DFT results

ZnSe2O5 (zinc diselenite) (C2/c, monoclinic) by DFT-HSE06 -> electronic permittivity 3.56, refractive index 1.89, birefringence 0.254, reflectance below the gap 0.094, electronic polarisability 11.8 Å³ per formula unit